First-principles data

| crystal | space group | system | theory | distance from the Pd atom to its nearest neighbour, O (charge +2) [Å] | displacement of the Pd atom from the lattice site (charge +2) [Å] | distance from the Pd atom to its nearest neighbour, O (charge +1) [Å] | displacement of the Pd atom from the lattice site (charge +1) [Å] | distance from the Pd atom to its nearest neighbour, O (charge 0) [Å] | displacement of the Pd atom from the lattice site (charge 0) [Å] |
|---|---|---|---|---|---|---|---|---|---|
| Zn2SnO4 | P4122 | Pd on Zn's site, on the 4a site with 6 O neighbours at a mean 2.13 Å | DD-RSH-CAM | 1.97 | 0.12 | 2.01 | 0.11 | 2.04 | 0.11 |